compound & space group & case & method & calculated band gap [eV] \\
\hline
CsK2InCl4 & P2/m & on the lattice of RbK2InCl4 & hybrid DFT (HSE06) & 4.28 \\